DFT results

compound & space group & method & computed band gap [eV] \\
\hline
LiLaO$_2$ & P2$_1$/c, No. 14 & DFT-HSE06 & 5.19 \\